When YbAl2Cl8 in #142 is calculated with r²SCAN shifted to the HSE06 gap+SOC, the refractive index at long wavelengths is 1.61, the electronic permittivity is 2.60, the refractive index at 589 nm is 1.63, the birefringence at long wavelengths is 0.006, the birefringence at 589 nm is 0.007 and the Abbe number is 45.

When BaYF5 in #15 is calculated with r²SCAN shifted to the HSE06 gap, the refractive index at long wavelengths is 1.54, the electronic permittivity is 2.37, the refractive index at 589 nm is 1.55, the birefringence at long wavelengths is 0.017, the birefringence at 589 nm is 0.017 and the Abbe number is 98.

We ran r²SCAN shifted to the HSE06 gap on Fr2ZrTe3O12 in #166 and found that its refractive index at long wavelengths is 1.90, its electronic permittivity is 3.60, its refractive index at 589 nm is 1.94, its birefringence at long wavelengths is 0.045, its birefringence at 589 nm is 0.051 and its Abbe number is 32.

When GeSi15 in #1 is calculated with r²SCAN shifted to the HSE06 gap, the refractive index at long wavelengths is 3.35, the electronic permittivity is 11.2, the refractive index at 589 nm is 3.77, the birefringence at long wavelengths is 0.001, the birefringence at 589 nm is 0.003 and the onset of direct absorption at 1 per μm is 2.97 eV.

When SnTeS4 in #10 is calculated with r²SCAN+rVV10 shifted to the HSE06 gap, the refractive index at long wavelengths is 3.37, the electronic permittivity is 11.4, the refractive index at 589 nm is 4.17, the birefringence at long wavelengths is 0.428, the birefringence at 589 nm is 1.204 and the onset of direct absorption at 1 per μm is 1.68 eV.

When Rb3ZnMn2F9 in #164 is calculated with r²SCAN+U shifted to the HSE06 gap, the refractive index at long wavelengths is 1.51, the electronic permittivity is 2.29, the refractive index at 589 nm is 1.52, the birefringence at long wavelengths is 0.000, the birefringence at 589 nm is 0.000 and the Abbe number is 79.

When KNaCdSnS4 in #82 is calculated with r²SCAN+rVV10 shifted to the HSE06 gap, the refractive index at long wavelengths is 2.14, the electronic permittivity is 4.56, the refractive index at 589 nm is 2.24, the birefringence at long wavelengths is 0.121, the birefringence at 589 nm is 0.127 and the Abbe number is 14.

We ran r²SCAN shifted to the HSE06 gap on SrAu2F8 in Pnnm and found that its refractive index at long wavelengths is 1.60, its electronic permittivity is 2.55, its refractive index at 589 nm is 1.62, its birefringence at long wavelengths is 0.225, its birefringence at 589 nm is 0.243 and its Abbe number is 44.